PBE gives YGaO3 (R-3c) a mean atomic volume of 11.4 Å³/atom.

PBEsol predicts that PbSi2Ge3 (Imm2) has a mean atomic volume of 24.2 Å³/atom.

r2SCAN gives ScIn3O6 (Cm) a calculated density of 6.221 g cm⁻³, an average distance from each atom to its closest neighbor of 2.076 angstrom, a lattice parameter along the a axis of 12.04 angstrom, a lattice parameter b of 3.263 angstrom, a unit cell dimension c of 6.886 angstrom and a conventional unit cell angle β of 106.6 °.

PBEsol predicts that a Va_Ga× center in a sheet of GaSe (Se-rich limit, 36-atom supercell) has a defect formation energy of 1.65 eV.